polar orthorhombic (Pca21) HfO2 with Ce on 12.5% of the cation sites, with the dopants filling adjacent cation planes in turn, normal to the polar phase's c axis, stress-free, Hf28Ce4O64 cell, lowest unconstrained path found for polarization reversal in 32 formula units / r2SCAN (remark: not checked against measurements) / barrier height for polarization switching 45.9 meV per formula unit
HfO2 (polar orthorhombic Pca2₁) doped with Ba on 3.12% of the cation sublattice and charge-balanced by vacancies on 1.56% of O sites, (001) film, -3% biaxial strain, Hf31BaO63 SQS cell, homogeneous polarization switching via the tetragonal phase / PBEsol (remark: not checked against measurements) / barrier height for polarization switching 98.3 meV per formula unit / ΔE between final and initial polarization states, E_final − E_initial, with dopants kept on their original sites 58.4 meV per formula unit / spontaneous polarisation along c, taken as half the switched charge 56.9 μC cm⁻²
Zn/Hf co-substituted wurtzite AlN with cation-site fractions of 12.5% Zn and 12.5% Hf, zero pressure, single Al36Zn6Hf6N48 SQS realization, uniform (no nucleation or domain walls) switching through the layered hexagonal structure / r2SCAN (remark: not checked against measurements) / barrier height for polarization switching 175.6 meV per formula unit / ΔE between final and initial polarization states, E_final − E_initial, with dopants kept on their original sites -7.7 meV per formula unit / spontaneous polarisation along c, taken as half the switched charge 121.7 μC cm⁻²
Hf0.5Zr0.5O2 (polar orthorhombic Pca2₁) doped with Ca on 3.12% of the cation sublattice and charge-balanced by vacancies on 1.56% of O sites, film orientation (111), +1% biaxial strain, single quasi-random Zr16Hf15CaO63 supercell, lowest unconstrained path located for switching 32 formula units / r2SCAN (remark: not checked against measurements) / barrier height for polarization switching 37.5 meV per formula unit
Ca/Si co-substituted wurtzite AlN with cation-site fractions of 25% Ca and 25% Si, stress-free, single Al24Ca12Si12N48 special quasirandom structure, lowest-barrier path found without constraints for polarization reversal in 48 formula units / LDA (remark: not checked against measurements; the path passes a structure below both polar states) / barrier height for polarization switching 28.0 meV per formula unit
Hf0.5Zr0.5O2 (polar orthorhombic Pca2₁) doped with La on 6.25% of the cation sublattice and charge-balanced by vacancies on 1.56% of O sites, film orientation (111), +2% biaxial strain, single quasi-random Hf15Zr15La2O63 supercell, lowest unconstrained path located for switching 32 formula units / HSE06 on r2SCAN+rVV10 geometries (remark: not checked against measurements) / barrier height for polarization switching 14.1 meV per formula unit
w-Zn0.67Mg0.33O with 4.17% Y and 2.08% compensating vacancies on the cation sublattice, stress-free, single Zn29Mg16Y2O48 special quasirandom structure, lowest-barrier path found without constraints for polarization reversal in 48 formula units / LDA (remark: not checked against measurements) / barrier height for polarization switching 28.7 meV per formula unit
aluminum- and yttrium-doped Pca2_1 Hf0.5Zr0.5O2 with the two dopants on 6.25% and 6.25% of the cation sites respectively and 3.12% of the O sites vacant for charge compensation, stress-free, single Hf14Zr14Al2Y2O62 special quasirandom structure, lowest-barrier path found without constraints for polarization reversal in 32 formula units / LDA (remark: not checked against measurements) / barrier height for polarization switching 45.5 meV per formula unit
wurtzite Al0.75Sc0.25N with La on 8.33% of the cation sites, (0001) film at 0% biaxial strain, one quasi-random Al32Sc12La4N48 cell, uniform polarization reversal through the layered hexagonal structure / r2SCAN (remark: not checked against measurements) / barrier height for polarization switching 347.3 meV per formula unit / ΔE between final and initial polarization states, E_final − E_initial, with dopants kept on their original sites 22.1 meV per formula unit / spontaneous polarisation along c, taken as half the switched charge 110.8 μC cm⁻²
wurtzite AlN with Be on 16.7% of the cation sites and Hf on 16.7% of the cation sites, stress-free, one quasi-random Al32Be8Hf8N48 cell, lowest unconstrained path found for polarization reversal in 48 formula units / r2SCAN (remark: not checked against measurements) / barrier height for polarization switching 39.0 meV per formula unit
polar orthorhombic (Pca21) HfO2 with La on 6.25% of the cation sites, Al on 6.25% of the cation sites and compensating vacancies on 3.12% of the O sites, stress-free, one quasi-random Hf28La2Al2O62 cell, uniform polarization reversal with the polar and spacer layers swapping roles / r2SCAN (remark: not checked against measurements; the polar phase is strongly distorted; includes an atom's hop to another site) / barrier height for polarization switching 26.8 meV per formula unit / ΔE between final and initial polarization states, E_final − E_initial, with dopants kept on their original sites 6.6 meV per formula unit / spontaneous polarisation along c, taken as half the switched charge 40.4 μC cm⁻²
Al0.67Sc0.33N (wurtzite), B content 16.7% of cation sites, film orientation (0001), 0% biaxial strain, single quasi-random Al24Sc16B8N48 supercell, lowest unconstrained path located for switching 48 formula units / r2SCAN (remark: not checked against measurements) / barrier height for polarization switching 59.9 meV per formula unit
GaN (wurtzite), Sc content 16.7% of cation sites, biaxially strained (-3%) (0001) film, single Ga40Sc8N48 SQS, coherent polarization reversal through the layered hexagonal phase / r2SCAN (remark: not checked against measurements) / barrier height for polarization switching 583.0 meV per formula unit / ΔE between final and initial polarization states, E_final − E_initial, with dopants kept on their original sites 0.7 meV per formula unit
GaN (wurtzite), Lu content 16.7% of cation sites, biaxially strained (-1%) (0001) film, single Ga40Lu8N48 SQS, coherent polarization reversal through the layered hexagonal phase / PBEsol (remark: not checked against measurements) / barrier height for polarization switching 481.1 meV per formula unit / ΔE between final and initial polarization states, E_final − E_initial, with dopants kept on their original sites 1.7 meV per formula unit / spontaneous polarisation along c, taken as half the switched charge 127.6 μC cm⁻²
wurtzite ZnO with Mg on 50% of the cation sites, with the dopants filling whole columns along c, stress-free, Zn24Mg24O48 cell, lowest unconstrained path found for polarization reversal in 48 formula units / r2SCAN (remark: not checked against measurements; its saddle is one of uniform reversal) / barrier height for polarization switching 44.3 meV per formula unit
Hf0.5Zr0.5O2 (polar orthorhombic Pca2₁) doped with Gd on 6.25% of the cation sublattice and charge-balanced by vacancies on 1.56% of O sites, ε = +3% (biaxial), (111) film, Hf15Zr15Gd2O63 SQS supercell, uniform P reversal, oxygen moving across the cation planes via a Pbcm structure / PBEsol (remark: not checked against measurements) / barrier height for polarization switching 165.3 meV per formula unit / ΔE between final and initial polarization states, E_final − E_initial, with dopants kept on their original sites -5.5 meV per formula unit / spontaneous polarisation along c, taken as half the switched charge 74.0 μC cm⁻²
HfO2 (polar orthorhombic Pca2₁) doped with Mg on 3.12% of the cation sublattice and charge-balanced by vacancies on 1.56% of O sites, (111) film, -2% biaxial strain, Hf31MgO63 SQS cell, homogeneous polarization switching with polar and spacer layers interchanged / HSE06 on r2SCAN+rVV10 geometries (remark: not checked against measurements) / barrier height for polarization switching 50.9 meV per formula unit
polar orthorhombic (Pca21) ZrO2 with Ge on 6.25% of the cation sites, (001) film, 0% biaxial strain, Zr30Ge2O64 SQS cell, homogeneous polarization switching with polar and spacer layers interchanged / LDA (remark: not checked against measurements) / barrier height for polarization switching 16.4 meV per formula unit / ΔE between final and initial polarization states, E_final − E_initial, with dopants kept on their original sites 0.0 meV per formula unit / spontaneous polarisation along c, taken as half the switched charge 47.2 μC cm⁻²
polar orthorhombic (Pca21) HfO2, (001) film, ε_xx = ε_yy = +3%, lowest unconstrained switching pathway found, 32 f.u. switched / LDA (remark: not checked against measurements; the path passes a structure below both polar states; its saddle is one of uniform reversal) / barrier height for polarization switching 21.6 meV per formula unit
ZrO2 (polar orthorhombic Pca2₁) doped with Ca on 3.12% of the cation sublattice and charge-balanced by vacancies on 1.56% of O sites, film orientation (111), -2% biaxial strain, single quasi-random Zr31CaO63 supercell, lowest unconstrained path located for switching 32 formula units / r2SCAN (remark: not checked against measurements) / barrier height for polarization switching 23.1 meV per formula unit
HfO2 (polar orthorhombic Pca2₁) doped with Ca on 6.25% of the cation sublattice and charge-balanced by vacancies on 3.12% of O sites, 0 GPa, one Hf30Ca2O62 quasirandom supercell, spatially uniform +P to −P switching, tetragonal pathway / HSE06 on r2SCAN+rVV10 geometries (remark: not checked against measurements; the tetragonal structure is distorted) / barrier height for polarization switching 51.4 meV per formula unit
Hf0.5Zr0.5O2 (polar orthorhombic Pca2₁) doped with Sc on 6.25% of the cation sublattice and charge-balanced by vacancies on 1.56% of O sites, (111) film, +2% biaxial strain, Hf15Zr15Sc2O63 SQS cell, homogeneous polarization switching via the tetragonal phase / r2SCAN+rVV10 (remark: not checked against measurements) / barrier height for polarization switching 34.7 meV per formula unit / ΔE between final and initial polarization states, E_final − E_initial, with dopants kept on their original sites 6.8 meV per formula unit / spontaneous polarisation along c, taken as half the switched charge 44.8 μC cm⁻² / spontaneous polarization P_s perpendicular to the film plane 25.4 μC cm⁻²
polar orthorhombic (Pca21) ZrO2 with Sc on 6.25% of the cation sites and compensating vacancies on 1.56% of the O sites, (001) film at +3% biaxial strain, one quasi-random Zr30Sc2O63 cell, uniform polarization reversal with the polar and spacer layers swapping roles / r2SCAN+rVV10 (remark: not checked against measurements; the path passes a structure below both polar states; probably an upper bound) / barrier height for polarization switching 8.7 meV per formula unit
yttrium- and scandium-doped Pca2_1 HfO2 with the two dopants on 6.25% and 6.25% of the cation sites respectively and 3.12% of the O sites vacant for charge compensation, 0 GPa, one Hf28Y2Sc2O62 quasirandom supercell, spatially uniform +P to −P switching, tetragonal pathway / r2SCAN (remark: not checked against measurements) / barrier height for polarization switching 47.4 meV per formula unit / ΔE between final and initial polarization states, E_final − E_initial, with dopants kept on their original sites 17.8 meV per formula unit / spontaneous polarisation along c, taken as half the switched charge 43.7 μC cm⁻²
Al0.75Sc0.25N (wurtzite), Y content 4.17% of cation sites, zero pressure, single Al34Sc12Y2N48 SQS realization, uniform (no nucleation or domain walls) switching through the layered hexagonal structure / HSE06 on r2SCAN+rVV10 geometries (remark: not checked against measurements) / barrier height for polarization switching 126.9 meV per formula unit
polar orthorhombic (Pca21) ZrO2 with Ga on 6.25% of the cation sites, Sc on 6.25% of the cation sites and compensating vacancies on 3.12% of the O sites, stress-free, one quasi-random Zr28Ga2Sc2O62 cell, lowest unconstrained path found for polarization reversal in 32 formula units / r2SCAN (remark: not checked against measurements; the polar phase is strongly distorted) / barrier height for polarization switching 44.3 meV per formula unit
yttrium- and cerium-doped Pca2_1 Hf0.5Zr0.5O2 with the two dopants on 6.25% and 3.12% of the cation sites respectively and 1.56% of the O sites vacant for charge compensation, 0 GPa, one Zr15Hf14Y2CeO63 quasirandom supercell, spatially uniform +P to −P switching, tetragonal pathway / LDA (remark: not checked against measurements) / barrier height for polarization switching 39.7 meV per formula unit / ΔE between final and initial polarization states, E_final − E_initial, with dopants kept on their original sites 24.7 meV per formula unit / spontaneous polarisation along c, taken as half the switched charge 48.7 μC cm⁻²
Al0.75Sc0.25N (wurtzite), La content 16.7% of cation sites, film orientation (0001), -1% biaxial strain, single quasi-random Al28Sc12La8N48 supercell, lowest unconstrained path located for switching 48 formula units / LDA (remark: not checked against measurements; the path passes a structure below both polar states; the saddle is unconfirmed) / barrier height for polarization switching 26.8 meV per formula unit
AlN (wurtzite), Lu content 33.3% of cation sites, biaxially strained (0%) (0001) film, single Al32Lu16N48 SQS, coherent polarization reversal through the layered hexagonal phase / r2SCAN+rVV10 (remark: not checked against measurements) / barrier height for polarization switching 317.4 meV per formula unit / ΔE between final and initial polarization states, E_final − E_initial, with dopants kept on their original sites 1.9 meV per formula unit / spontaneous polarisation along c, taken as half the switched charge 109.2 μC cm⁻²
Hf0.5Zr0.5O2 (polar orthorhombic Pca2₁) doped with Dy on 6.25% of the cation sublattice and charge-balanced by vacancies on 1.56% of O sites, stress-free, single Hf15Zr15Dy2O63 special quasirandom structure, lowest-barrier path found without constraints for polarization reversal in 32 formula units / r2SCAN+rVV10 (remark: not checked against measurements) / barrier height for polarization switching 41.4 meV per formula unit
Al0.67Sc0.33N (wurtzite), Y content 4.17% of cation sites, zero pressure, single Al30Sc16Y2N48 SQS realization, uniform (no nucleation or domain walls) switching through the layered hexagonal structure / r2SCAN (remark: not checked against measurements) / barrier height for polarization switching 98.3 meV per formula unit / ΔE between final and initial polarization states, E_final − E_initial, with dopants kept on their original sites 1.1 meV per formula unit
AlN (wurtzite), Gd content 16.7% of cation sites, biaxially strained (0%) (0001) film, single Al40Gd8N48 SQS, coherent polarization reversal through the layered hexagonal phase / HSE06 on r2SCAN+rVV10 geometries (remark: not checked against measurements) / barrier height for polarization switching 424.9 meV per formula unit